Simulation summary

crystal & symmetry & method & result \\
\hline
CuAlF$_{4}$ & P2$_{1}$/c & HSE06 hybrid DFT & computed least direct gap 3.91 eV \\
Hf$_{3}$ZrO$_{8}$ (11$\bar{2}$) surface & P$\bar{1}$ & r2SCAN+rVV10 & semilocal electron affinity 2.81 eV; semilocal ionisation energy 7.24 eV \\